Calculated properties

Q: What does rev-vdW-DF2 give for the band of the symmetric C-H stretch of CH3 bonded to C (mixed with the symmetric C-H stretch of CH2 bonded to two C; one mode per cell) at the reacting site after the step O-H* + Si(nPr)Cl3 → O-Si(nPr)Cl2* + HCl on α-cristobalite SiO₂(101) surface with 4.9 single silanol groups per nm² (computational cell 1.6 nm² in area) (remark: the product may have lower forms)?
A: The average interatomic distance in the bonds that stretch is 1.102 Å.

Task: estimate the rev-vdW-DF2 result for the band of the antisymmetric B-H stretch of BH2 bonded to two Si (one mode per cell) at the reacting site after the step BH3(g) + H* → BH2* + H2(g) (at a surface Si atom) on H-covered Si(001)-2×1 (2.4 nm² cell) (remark: the product may have lower forms).
Answer: average interatomic distance in the bonds that stretch 1.213 Å

Q: What does rev-vdW-DF2 give for the band of the Si-N stretch of N bonded to Hf and two Si (mixed with the Hf-N stretch of N bonded to Hf and two Si; skeletal bend at Si bonded to four N; one mode per cell) at the reacting site after the step Hf(NEtMe)4 → Hf(NEtMe)3* + NEtMe* on adsorbate-free β-Si₃N₄(0001) surface (computational cell 1.5 nm² in area) (remark: the product may have lower forms)?
A: The average interatomic distance in the bonds that stretch is 1.783 Å.